Computed values

We ran revPBE on the (11-20) face of CuPt-ordered Ga2AsSb in R3m, rhombohedral (4.2 Å film) and found that its theoretical lowest direct band-gap energy E_dir is 1.657 eV. Experimentally, bulk GaAs0.5Sb0.5 (alloy, F-43m) has a band gap of 0.81 eV.

We ran LDA on the (010) face of TiZrSi4 in Amm2, orthorhombic (5.4 Å film) and found that its D(E) averaged from about 0.2 eV below to about 0.2 eV above EF is 0.830 states/eV per atom.

We ran PBE on the (11-20) face of ZnBe3S2Te2 in R3m, rhombohedral (5.8 Å film) and found that its surface energy σ is 0.35 J m⁻².

When Bi2SeSI2 in Pmc21, orthorhombic is calculated with PET-MAD-S 1.6 (machine-learned potential), the K0 is 13 GPa.

When Ge4TeS3 in Pm-3m, cubic is calculated with RPBE, the Voigt–Reuss–Hill shear modulus is 42.22 GPa, the E_VRH is 100.1 GPa, the Hill-averaged Poisson ratio is 0.185, the polycrystalline P-wave velocity is 4.825 km s⁻¹, the speed of sound (shear waves, polycrystal) is 2.998 km s⁻¹ and the ΘD (elastic) is 347.4 K.

We ran optB88-vdW on the (101) face of Co2B in I4/mcm, tetragonal (4.8 Å film) and found that its magnetic moment per atom is 0.67 Bohr magnetons per atom.

When In in I4/mmm, tetragonal is calculated with PBEsol, the D(E) averaged from about 0.2 eV below to about 0.2 eV above EF is 0.458 states/eV per atom and the ⟨vF⟩ is 14.49 10⁵ m/s.

When a 2D sheet of GaInS2 in R3m, rhombohedral (4 layers) is calculated with SevenNet-0+D3(BJ) (machine-learned potential), the cleavage energy is 0.29 J m⁻².